First-principles data

We ran r²SCAN+SOC on neutral Au(Nb) in Nb2Pt9Au (P4/mmm, no. 123) (supercell of 24 atoms) and found that its mean density of states in a window of roughly ±0.4 eV centred on EF is 0.732 states/eV per atom. When Ge(Ga) (site 1 of 5) in Ba2CuGa7 (Cmm2, no. 35) (1/21 substitution) is calculated with BEEF-vdW (remark: doubtful), the mean density of states in a window of roughly ±0.4 eV centred on EF is 0.342 states/eV per atom. We ran DFT (r2SCAN) on Ru7Co3 (P-6m2, no. 187) and found that its mean density of states in a window of roughly ±0.4 eV centred on EF is 0.918 states/eV per atom, its spin polarization ratio near the Fermi energy is -11.63 % and its largest atomic spin magnetic moment is 1.771 μB. When Hf2ZrCo4Si4 (Immm) is calculated with DFT-PBEsol, the mean density of states in a window of roughly ±0.4 eV centred on EF is 0.668 states/eV per atom and the formation energy referenced to the Immm phases of Hf3Co4Si4 and Zr3Co4Si4 is -14.85 meV atom⁻¹. We ran DFT (LDA) on Hf(Cu) in Pt7Cu (Fm-3m, no. 225) (1/4 substitution) (remark: doubtful) and found that its mean density of states in a window of roughly ±0.4 eV centred on EF is 1.063 states/eV per atom. We ran r²SCAN+rVV10 on Au(Pd) in Zr3PtPd2Al3 (P31m, no. 157) (1/6 substitution) and found that its mean density of states in a window of roughly ±0.4 eV centred on EF is 0.608 states/eV per atom. We ran DFT (r2SCAN) on Al(Ti) in delta′-dititanium nitride (I41/amd, no. 141) (1/20 substitution) and found that its mean density of states in a window of roughly ±0.4 eV centred on EF is 0.457 states/eV per atom. When neutral V(Al) (site 1 of 3) in Ti2Al5 (P-1, no. 2) (supercell of 28 atoms) is calculated with hybrid DFT (HSE06), the mean density of states in a window of roughly ±0.4 eV centred on EF is 0.463 states/eV per atom. When Bi(Mo) (site 3 of 3) in TaMo3Se8 (Pm, no. 6) (1/6 substitution) is calculated with DFT (LDA), the mean density of states in a window of roughly ±0.4 eV centred on EF is 0.404 states/eV per atom. We ran DFT (r2SCAN) on CdLaPd2 (R-3m, no. 166) and found that its mean density of states in a window of roughly ±0.4 eV centred on EF is 0.444 states/eV per atom. We ran DFT (r2SCAN) on a sheet of Hf6Zr2Ti2Se19Cl and found that its mean density of states in a window of roughly ±0.4 eV centred on EF is 0.279 states/eV per atom. We ran MS-B86bl on ordered ScTe0.25Se0.75 (Pmmm, no. 47) and found that its mean density of states in a window of roughly ±0.4 eV centred on EF is 0.623 states/eV per atom. When CsNaHgF6 (P312) is calculated with vdW-DF-cx, the mean density of states in a window of roughly ±0.4 eV centred on EF is 0.620 states/eV per atom. We ran DFT (r2SCAN) on neutral Zr(Ga) in ScZrRuGa (P4mm, no. 99) (supercell of 32 atoms) and found that its mean density of states in a window of roughly ±0.4 eV centred on EF is 0.510 states/eV per atom. When Ta2Ru (P-3m1) is calculated with mBEEF, the mean density of states in a window of roughly ±0.4 eV centred on EF is 0.455 states/eV per atom. We ran DFT (r2SCAN) on P(Bi) in indium bismuthide (P4/nmm, no. 129) (x_P = 6.25%) (remark: doubtful: it relaxed to a cell whose proportions differ from the given one's by over 8%) and found that its mean density of states in a window of roughly ±0.4 eV centred on EF is 0.298 states/eV per atom. When neutral V(N) in Sc2TiZnN (P4/mmm, no. 123) (supercell of 30 atoms) is calculated with DFT-PBEsol, the mean density of states in a window of roughly ±0.4 eV centred on EF is 0.686 states/eV per atom. We ran SCAN on Hf2Ti2CN3 (P4/mmm, no. 123) and found that its mean density of states in a window of roughly ±0.4 eV centred on EF is 0.355 states/eV per atom. We ran hybrid DFT (HSE06) on Ge substituting for Nb in NbB2 (P-3m1) (1 in 18) and found that its mean density of states in a window of roughly ±0.4 eV centred on EF is 0.270 states/eV per atom. When neutral N(i) in Pd3Ni (P4/mmm, no. 123) (supercell of 32 atoms) is calculated with DFT-PBEsol, the mean density of states in a window of roughly ±0.4 eV centred on EF is 1.466 states/eV per atom, the spin polarization ratio near the Fermi energy is -24.17 %, the total spin moment ms of the cell is 9.311 μB and the largest atomic spin magnetic moment is 0.890 μB. We ran DFT (r2SCAN) on neutral V(Sc) in Sc3O (P63/mcm, no. 193) (supercell of 24 atoms) and found that its mean density of states in a window of roughly ±0.4 eV centred on EF is 1.039 states/eV per atom. We ran hybrid DFT (HSE06) on Ti10Sn7 (P-31m, no. 162) and found that its mean density of states in a window of roughly ±0.4 eV centred on EF is 0.608 states/eV per atom. When neutral V(Te) (next to 1 Hf and 2 Ti) in a sheet of Hf2TiSe4Te2 (supercell of 27 atoms) is calculated with MS-PBEl, the mean density of states in a window of roughly ±0.4 eV centred on EF is 0.376 states/eV per atom. When TaRu3Si2 (P4/mmm, no. 123) is calculated with hybrid DFT (HSE06), the mean density of states in a window of roughly ±0.4 eV centred on EF is 0.389 states/eV per atom. We ran HISS+SOC on Sc5Pd4Si6 (C2/m, no. 12) and found that its mean density of states in a window of roughly ±0.4 eV centred on EF is 0.200 states/eV per atom. We ran DFT (r2SCAN) on Y(Zr) (next to 4 Al, 4 Pd and 4 Zr) in Zr3Pd2Al (P4/mmm, no. 123) (1/12 substitution) and found that its mean density of states in a window of roughly ±0.4 eV centred on EF is 0.871 states/eV per atom. We ran DFT (LDA) on neutral V(In) (12-fold site) in Y3PdIn5 (P31m, no. 157) (supercell of 27 atoms) and found that its mean density of states in a window of roughly ±0.4 eV centred on EF is 0.433 states/eV per atom. We ran DFT-PBEsol on neutral Ta(As) (next to 1 As, 1 Mo, 2 Ta and 1 W) in TaW2MoAs6 (Cm, no. 8) (supercell of 30 atoms) and found that its mean density of states in a window of roughly ±0.4 eV centred on EF is 0.439 states/eV per atom. We ran optB86b-vdW on a neutral Hf vacancy (site 2 of 2) in Hf2TaAlC3 (R3m) (28-atom cell) and found that its mean density of states in a window of roughly ±0.4 eV centred on EF is 0.418 states/eV per atom. We ran HSE12 on Mg3YCu8 (Cm, no. 8) and found that its mean density of states in a window of roughly ±0.4 eV centred on EF is 0.360 states/eV per atom. We ran DFT-PBEsol on MnAl5 (P21/m, no. 11) and found that its mean density of states in a window of roughly ±0.4 eV centred on EF is 0.563 states/eV per atom. When neutral Se(Cu) in CuGePSe (R3m, no. 160) (supercell of 28 atoms) is calculated with hybrid DFT (HSE06), the mean density of states in a window of roughly ±0.4 eV centred on EF is 0.234 states/eV per atom.